{"formula": "Sc2TiSnN", "sg": "P4/mmm, no. 123", "xc": "r²SCAN", "quadrupole coupling size (Ti) [MHz]": 66.0, "highest NQR line (Ti) [MHz]": 14.1, "field gradient Vzz (Sn) [×10²¹ V/m²]": -2.49, "field gradient's asymmetry (Sn)": 0.00, "field gradient Vzz (N) [×10²¹ V/m²]": -2.06, "field gradient's asymmetry (N)": 0.00}
{"formula": "LiTaSiO5", "sg": "C2/c", "xc": "r²SCAN", "quadrupole coupling size (Ta) [MHz]": 937, "highest NQR line (Ta) [MHz]": 192, "field gradient Vzz (Si) [×10²¹ V/m²]": -0.95, "field gradient's asymmetry (Si)": 0.60}
{"formula": "LaSbS3", "sg": "P21/c, no. 14", "xc": "r²SCAN+rVV10", "quadrupole coupling size (Sb) [MHz]": 350, "highest NQR line (Sb) [MHz]": 104}
{"formula": "BaMgZn2Ga", "sg": "Imm2, no. 44", "xc": "r²SCAN", "quadrupole coupling size (Mg) [MHz]": 3.14, "highest NQR line (Mg) [MHz]": 0.868, "field gradient Vzz (Ga) [×10²¹ V/m²]": 3.33, "field gradient's asymmetry (Ga)": 0.67, "quadrupole coupling size (Ga) [MHz]": 13.8, "highest NQR line (Ga) [MHz]": 7.38}
{"formula": "LiMnAs2O7", "sg": "P1, no. 1", "xc": "r²SCAN+U", "quadrupole coupling size (Mn) [MHz]": 43.6, "highest NQR line (Mn) [MHz]": 13.1}
{"formula": "BiBO3", "sg": "P21/c, no. 14", "xc": "r²SCAN", "quadrupole coupling size (B) [MHz]": 3.04, "highest NQR line (B) [MHz]": 1.52}
{"formula": "Ca4Sb6O19", "sg": "I23", "xc": "r²SCAN", "quadrupole coupling size (Sb) [MHz]": 33.6, "highest NQR line (Sb) [MHz]": 9.97}
{"formula": "Mo2AlB2", "sg": "P4/mbm", "xc": "r²SCAN", "quadrupole coupling size (Al) [MHz]": 3.26, "highest NQR line (Al) [MHz]": 0.979, "field gradient Vzz (B) [×10²¹ V/m²]": -0.51, "field gradient's asymmetry (B)": 0.55, "quadrupole coupling size (B) [MHz]": 0.498, "highest NQR line (B) [MHz]": 0.261}
{"formula": "BaNb2Xe5F22", "sg": "Fmmm, no. 69", "xc": "r²SCAN", "quadrupole coupling size (Nb) [MHz]": 25.3, "highest NQR line (Nb) [MHz]": 4.22}
{"formula": "BaZnH4", "sg": "I41/amd, no. 141", "xc": "r²SCAN", "quadrupole coupling size (Zn) [MHz]": 5.53, "highest NQR line (Zn) [MHz]": 1.66, "field gradient Vzz (H) [×10²¹ V/m²]": 0.80, "field gradient's asymmetry (H)": 0.09, "quadrupole coupling size (H) [MHz]": 0.055, "highest NQR line (H) [MHz]": 0.043}
{"formula": "Ba2NbWO6", "sg": "Fm-3m, no. 225", "xc": "r²SCAN+U", "quadrupole coupling size (O) [MHz]": 1.98, "highest NQR line (O) [MHz]": 0.591}
{"formula": "HgZnS2", "sg": "P-4m2, no. 115", "xc": "r²SCAN", "quadrupole coupling size (S) [MHz]": 1.95, "highest NQR line (S) [MHz]": 1.03}
{"formula": "Rb2Al2As2O7", "sg": "P-3m1", "xc": "r²SCAN", "quadrupole coupling size (Al) [MHz]": 5.47, "highest NQR line (Al) [MHz]": 1.64, "field gradient Vzz (As) [×10²¹ V/m²]": -25.2, "field gradient's asymmetry (As)": 0.00, "quadrupole coupling size (As) [MHz]": 190, "highest NQR line (As) [MHz]": 94.8}
{"formula": "Ca2Au3ZnSn4", "sg": "P-4m2, no. 115", "xc": "r²SCAN", "quadrupole coupling size (Zn) [MHz]": 8.99, "highest NQR line (Zn) [MHz]": 2.70}
{"formula": "CuNbO3", "sg": "P21/c, no. 14", "xc": "r²SCAN", "quadrupole coupling size (Nb) [MHz]": 38.9, "highest NQR line (Nb) [MHz]": 6.08}
{"formula": "Rb2CuCdF6", "sg": "Cmmm, no. 65", "xc": "r²SCAN+U", "quadrupole coupling size (Cu) [MHz]": 151, "highest NQR line (Cu) [MHz]": 76.3, "field gradient Vzz (Cd) [×10²¹ V/m²]": 4.79, "field gradient's asymmetry (Cd)": 0.09}